Calculated properties

formula & symmetry & system & functional & DOS within ~0.4 eV of EF [states/eV per atom] \\
\hline
Ni8AgCu3Sn4 & P4/mmm & Sb_{Sn} (next to 4 Ag, 2 Cu and 8 Ni), 1 in every 8 substituted & DFT-PBEsol & 0.554 \\